DFT results

With GW (G0W0 from PBE), we obtain for trigonal Ga1 N2 Y1 (P3m1) a calculated direct band gap of 1.799 eV.